Calculated properties

At the HSE06 hybrid DFT level, Au2SnF8 in P-1 shows a calculated least direct gap of 3.14 eV.